Compound, Space group, Functional, Result
rhombohedral GaRh3La2, R-3m, revTPSS, density 9.79 g/cm³; DOS at the Fermi level 0.41 per eV per atom
monoclinic VRuTe3, P2_1/m, r²SCAN+rVV10, volume 25.4 Å^3/atom
monoclinic Ti3HfO8, P2/c, r²SCAN+U, net spin moment 0.00 Bohr magnetons per atom
Co2AlSi, Fm-3m, DFT-r2SCAN, net spin moment 0.31 Bohr magnetons per atom
hexagonal Al3CoHf2, P6_3/mmc, DFT-r2SCAN, formation energy from the elements -0.53 eV atom⁻¹
orthorhombic Al2InN3 (110) surface, Cmc2_1, DFT-r2SCAN, γ_surf 2.05 J m⁻²
tetragonal Hf15SiO32, P-4m2, DFT-HSE06, calculated bandgap energy 6.01 eV
monoclinic fluorophenol (001) surface, P2_1, r²SCAN+rVV10, γ_surf 0.12 J m⁻²
monoclinic RhNiSr2, P2_1/m, DFT-r2SCAN, density 5.27 g/cm³; decomposition energy ΔEd (compound minus competing phases) 41 meV/atom; atomisation energy per atom 3.57 eV atom⁻¹; DOS at the Fermi level 0.42 per eV per atom
PuNi3-type Ni3Y (10-14) surface, -, DFT-r2SCAN, work function 3.22 eV
Zn5Se4S, R3m, DFT-HSE06, modulus of elasticity in tension 78.2 GPa; modulus of elasticity in shear 30 GPa; bulk modulus 64 GPa
triclinic MnAgF6, P-1, the RPA on the spins' coupling (on r²SCAN+U's orbitals), E_AFM − EFM (RPA) -7 meV per magnetic atom